{"formula": "C18H20N4O8", "sg": "P-1", "xc": "r2SCAN+rVV10", "atomic volume [Å³/atom]": 8.9}
{"formula": "Li2SrNpF8", "sg": "C2", "xc": "r2SCAN+U", "atomic volume [Å³/atom]": 13.1}